DFT results

In the lab, GaN (F-43m) shows a band gap of 3.27 eV (sphalerite). Calculations on β-GaN with PBEsol yield a calculated E_g^dir of 1.499 eV. Calculations on In2GaPAs2 in P3m1, no. 156 with HSEsol yield a calculated E_g^dir of 0.158 eV. With PBE+D4, we obtain for In3AlGa2P6 in P31m, no. 157 (-2% isotropic strain within the (0001) plane) a calculated E_g^dir of 1.089 eV. With PBEsol0, we obtain for Pb2ZrTiO6 in I4mm, no. 107 (-0.75% isotropic strain within the (001) plane) a calculated E_g^dir of 4.497 eV. Calculations on Sc2H3P3O9 in P63/m, no. 176 (under biaxial strain of +1.5% in the (0001) plane, other dimensions fixed) with HSE06 yield a calculated E_g^dir of 6.652 eV. With HSE06@PBE, we obtain for cubic perovskite CsCaBr3 in Pm-3m, no. 221 a calculated E_g^dir of 5.810 eV. With HSE06@PBE, we obtain for Ga2Al3Sb2As3 in Cm, no. 8 a calculated E_g^dir of 1.078 eV. Calculations on Sb2Se2Te in R-3m, no. 166 (under biaxial strain of +3% in the (0001) plane, other dimensions fixed) with PBE+D3 yield a calculated E_g^dir of 0.160 eV. As measured, BaO (NaCl type, Fm-3m) has a smallest direct gap of 3.98 eV (single crystal, 2 K, direct gap at X point). Calculations on BaO in P4/nmm, no. 129 with GW (G0W0 from PBE) yield a calculated E_g^dir of 4.627 eV. Calculations on Hf3ZrO8 in P1, no. 1 (shear strain of +0.75% between the [010] and [001] directions) with PBEsol yield a calculated E_g^dir of 3.887 eV. With LDA, we obtain for Mg2CaHgO4 in R3m, no. 160 (pressure: 20 GPa) a calculated E_g^dir of 1.735 eV. Calculations on Cd2GeSiO6 in R3 (+2.4% uniaxial strain along [0001]) with LDA yield a calculated E_g^dir of 2.004 eV. Calculations on ScPb2SbO6 in Imm2, no. 44 with PBE yield a calculated E_g^dir of 2.922 eV. With r²SCAN, we obtain for cubic perovskite PbTiO3 a calculated E_g^dir of 1.965 eV. With HSE06@PBE, we obtain for Cd2SeTe in P-4m2, no. 115 a calculated E_g^dir of 1.237 eV. Calculations on Ba8Bi4OH2 in I4/mmm, no. 139 with HSE06 yield a calculated E_g^dir of 1.019 eV.